compound; space group; case; functional; result
NbPdWZr; Immm, No. 71; [010] axis strained uniaxially by +2%; DFT (PBEsol); theoretical band gap 0.00 eV
BaMg2S3; Immm; -; r2SCAN meta-GGA; harmonic mean of the directional hole effective masses 0.541 mₑ
InAl4P5; I-4; -; PET-OMAD-S (machine-learned potential); volume 21.3 Å³ per atom
As2CuSn; I-42d, No. 122; -; MACE-MPA-0 (machine-learned potential); "elastic modulus C44 26.19 GPa; polycrystalline Poisson's ratio ν (Hill average) 0.349"
Al2AsGa2P2Sb; Pmm2, No. 25; -; HISS; "longitudinal wave velocity of the polycrystalline aggregate 5.977 km/s; polycrystalline transverse sound velocity 3.481 km/s; Debye temperature (elastic) 406.1 K"
Br2FLa; P63/mmc, No. 194; [11-20] axis strained uniaxially by -0.75%; rVV10; volume 26.9 Å³ per atom
tetrataenite (FeNi); -; +1% (110) biaxial strain; r2SCAN meta-GGA; lowest q = 0 optical phonon frequency ν_opt (minus sign if imaginary) 203.5 cm^-1
B2 AlIr; Pm-3m, No. 221; (110) biaxial strain, ε_∥ = +2.25%, ε_⊥ = 0; HSE06 hybrid DFT; theoretical band gap 0.00 eV
AlB4P5; R3m; -; PET-OMat-S (machine-learned potential); E_f -0.30 eV/atom
IrCuAl6; P4/mmm; -; MACE-MPA-0 (machine-learned potential); compression modulus 128 GPa
AsGdNi; P63/mmc, No. 194; -; SevenNet-0 (machine-learned potential); "elastic modulus C44 30.19 GPa; polycrystalline Poisson's ratio ν (Hill average) 0.363; longitudinal wave velocity of the polycrystalline aggregate 4.052 km/s; polycrystalline transverse sound velocity 1.877 km/s; Debye temperature (elastic) 236.7 K"
GeRh4SiTi2; Cmmm, No. 65; +1.5% (001) biaxial strain; DFT (PBEsol); theoretical band gap 0.00 eV
Al3As2InP2; Amm2, No. 38; [100] axis strained uniaxially by +1.2%; PBE0; theoretical band gap 2.58 eV
CFO3RbSr; P-6m2, No. 187; -; M06-SX; theoretical lowest direct band-gap energy E_dir 6.179 eV
KCuH2; C2/m; -; AM05; E_f -0.12 eV/atom
In3Sr; R-3m, No. 166; -; DFT (PBEsol); Debye temperature (elastic) 145.9 K